{"formula": "nitrogen-containing SiO₂ on the ±(0001) surfaces of 4H-SiC", "case": "Si atom (bonded to 1 H at 1.46 Å, 2 O at 1.62 to 1.65 Å and 1 N at 1.72 Å; bonded to the added H; 1.8 Å into the amorphous SiO2 from the interface at the Si face (0001) of 4H-SiC) at an O vacancy with added H (charge 0; spin moment 1 μB; 1.6 Å into the amorphous SiO2 from the interface at the Si face (0001) of 4H-SiC) in a stack", "xc": "PBEsol ΔSCF on HSE06 geometries", "remark": "atoms' shifts narrowly missed their lab check; one small model of the interface; the mean of any spin-split line; a lower structure may be missing; the frozen core made Si's shifts 12% too large in test molecules", "Si 2p core-level shift relative to the same atom in the defect-free structure [eV]": -0.56}
{"formula": "SiO₂/Si(001) stack (structure 3)", "case": "Si atom (bonded to 1 H at 1.59 Å and 3 Si at 2.33 to 2.34 Å; bonded to the added H; 8.6 Å into the Si from the other interface) at interstitial H (charge +1; 8.3 Å into the Si from the interface) in a stack", "xc": "HSE06 ΔSCF", "remark": "atoms' shifts narrowly missed their lab check; one small model of the interface; the frozen core made Si's shifts 12% too large in test molecules", "Si 2p binding energy minus its mean over interior atoms of the silicon without the defect [eV]": 1.14}
{"formula": "all-amorphous HfO₂-on-SiO₂ stack", "case": "Si atom (bonded to 4 O at 1.58 to 1.77 Å; 2.4 Å from the defect's centre; 5.3 Å into the amorphous SiO2 from the other interface) at interstitial H (charge +1; 5.7 Å into the amorphous SiO2 from the interface) in a stack", "xc": "r2SCAN ΔSCF on HSE06 geometries", "remark": "atoms' shifts narrowly missed their lab check; one small model of the interface; the frozen core made Si's shifts 12% too large in test molecules", "Si 2p chemical shift from the average binding energy in the bulk-like region of the amorphous SiO₂ in the absence of the defect [eV]": 1.68}